CaCu3Ge4O12 (space group No. 204) by DFT (PBE) → net magnetic moment 0.1 μB per atom